At the PET-OMat-S (machine-learned potential) level, HgCdSTe [P3m1, No. 156] (+2% biaxial strain in the (0001) plane) (remark: without LO-TO splitting) shows a highest-frequency Γ mode without LO–TO splitting of 238 1/cm.

At the PBEsol level, Cs2GeI6 [Fm-3m, No. 225] (-3.6% uniaxial strain along [110]) shows an average volume per atom of 40.0 Å³/atom.

According to PBEsol, AlMn3Mg2Se8 [R-3m, No. 166] (-1% biaxial strain in the (11-20) plane) has an average volume per atom of 21.7 Å³/atom.

At the PBEsol level, GaFe6As [P-6m2, No. 187] (spins alternating (0001) planes) (remark: doubtful: it includes the strain energy of another functional's geometry) shows a total energy with respect to the ferromagnetically initialised solution of 107.5 meV per Fe atom.